Calculated properties

formula, system, method, remark, result
"hydroxylated monoclinic HfO2(-111), with 2.3 terminal OH and 2.3 bridging OH per nm²", "C atom (in C7H9Ru; bonded to 3 C and Ru) of the adsorbed product of the step O-H* + Ru(EtCp)(dmpd) → O-Ru(EtCp)* + Hdmpd (dmpd = 2,4-dimethylpentadienyl), coverage 0.76 per nm²", PBEsol ΔSCF on r²SCAN+rVV10 geometries, "its lab check passed, but had no case like this; the product may have lower forms", "C 1s binding energy (referenced to the vacuum level of the adsorbate-free surface, calibrated to one measured line) 290.26 eV"
"Mo(110), with half a layer of O in threefold hollows (2×1)", "C atom (in C2H5O; bonded to 2 H, O and C) of reacted Si(OEt)4 (split into C6H15O3Si (on Mo and O) and C2H5O (on Mo)), coverage 0.89 per nm²", PBEsol ΔSCF on r²SCAN+rVV10 geometries, "its lab check passed, but had no case like this; other products may be lower", BE(C 1s) relative to the Fermi edge with single-line experimental calibration 286.10 eV
bare Si(100) p(2×2) surface with tilted dimers, "C atom (bonded to 2 H, C and Al; C-C 1.52 Å, C-Al 2.03 Å) of intact adsorbed AlEt3, adsorbate coverage of 0.85 per nm²", r²SCAN ΔSCF on r²SCAN+rVV10 geometries, "its lab check passed, but had no case like this; at best metastable, as a reacted form is lower", "C 1s binding energy (referenced to the vacuum level of the adsorbate-free surface, calibrated to one measured line) 288.03 eV"
"hydroxylated α-cristobalite SiO2(101) (single silanols, 4.9 OH/nm²)", "C atom (in C4H13HfN2O; bonded to 3 H and N; C-N 1.47 Å; one of 3 alike) of the adsorbed product of the step O-Hf(C5H5)(NMe2)2* + H2O → O-Hf(NMe2)2(OH)* + CpH (earlier: HfCp(NMe2)3 binds at O-H and loses NMe2 as HNMe2), adsorbate coverage of 0.61 per nm²", HSE06 ΔSCF on r²SCAN+rVV10 geometries, "its lab check passed, but had no case like this; the product may have lower forms", "C 1s binding energy (referenced to the vacuum level of the adsorbate-free surface, calibrated to one measured line) 291.01 eV"